First-principles data

amorphous InGaZnO4 generated with a cooling rate of 270 K/ps, O atom (bonded to 2 In and 2 Zn; 3.30 Å from the defect) at an O vacancy holding one H (charge +1; as H on metal; the missing O was bonded to 2 In, 1 Ga and 1 Zn; nearest metals Ga at 1.8 Å, Zn at 2.2 Å, In at 2.6 Å, In at 2.8 Å and Ga at 3.3 Å) by r2SCAN (remark: not checked against measurements; a learned potential made the glass; without the cell's charged background, about 0.2 eV higher per unit of positive charge; with the core hole its sign may differ) → initial-state O 1s binding-energy shift (relative to its element's mean in the defect-free film) 0.41 eV, initial-state O 1s binding-energy shift (relative to the same atom without the defect) 0.28 eV
cubic Pt (#225), freestanding (111) thin film (t = 2.26 nm), 10 atomic layers, 300 K, current along [1-21] by PBEsol (remark: not checked against measurements) → ballistic conductance per width 53.3 G₀/nm, ballistic conductance per cross-sectional area 1.83 ×10¹⁵ S/m², ratio to the bulk's ballistic conductance per area 0.844, ratio to the bulk's conductivity (at the same constant relaxation time) 0.697
β-Ga2O3 (C2/m) with Sn on 2.5% of the Ga sites (9.5×10²⁰ cm⁻³), periodic array of neutral dopants, site beside 6 O, at the undoped r2SCAN lattice, no spin-orbit coupling by TASK on r²SCAN geometries (remark: not checked against measurements) → Fermi level above the conduction band edge 0.954 eV
bare Rh(111) slab, surface Rh atom (bonded to 9 Rh, and to Ti of the adsorbate; level with the adsorbate-free surface's top heavy atom) beside intact adsorbed TiF4, coverage 1.01 per nm² by PBEsol ΔSCF on r²SCAN+rVV10 geometries (remark: its lab check passed, but had no case like this) → core-level Rh 3d5/2 binding energy (from the Fermi level, calibrated to one measured line) 306.93 eV, core-level Rh 3d5/2 binding-energy shift (relative to the substrate's own line) -0.29 eV
clean Si-Co-Si trilayer-terminated CoSi2(111), S atom (bonded to 2 C, and to Co of the surface) of intact adsorbed thiophene, coverage 0.91 per nm² by PBEsol ΔSCF on r²SCAN+rVV10 geometries (remark: its lab check passed, but had no case like this) → core-level S 2p3/2 binding energy (from the Fermi level, calibrated to one measured line) 163.56 eV
Mo(acac)3 adsorbed on Mo(110), acac: acetylacetonate by rev-vdW-DF2 → zero-point energy change on adsorption -0.19 eV, net Bader charge on the adsorbate -2.55 e, work function change on adsorption (one adsorbate per 1.75 nm²) -1.42 eV, highest harmonic wavenumber of the adsorbate 3109 cm-1
transformation of surface-bound Mo(NH2)Br2 into surface-bound Mo(HBr)(NH)Br on the Mo/N-terminated (001) facet of β-phase Mo2N by RPBE//rev-vdW-DF2 (remark: only an estimate, as no saddle converged) → activation barrier from the adsorbed reactant 1.92 eV
vapor-phase conversion of Co(CO)3 into CoHCl(CO)3 via HCl oxidative addition by transition-state theory with Eckart tunneling on PBE0-D3(BJ)//ωB97X-D3(BJ) (remark: the same calculation in ωB97M-V missed its lab check on rates; overstated, as the saddle lies below the reactants; may be far slower at low pressure) → log10 of the rate constant in cm³ molecule⁻¹ s⁻¹ (100 °C, high-pressure limit) -10.9, log10 of the rate constant in cm³ molecule⁻¹ s⁻¹ (200 °C, high-pressure limit) -11.1, log10 of the rate constant in cm³ molecule⁻¹ s⁻¹ (300 °C, high-pressure limit) -11.2, log10 of the rate constant in cm³ molecule⁻¹ s⁻¹ (400 °C, high-pressure limit) -11.2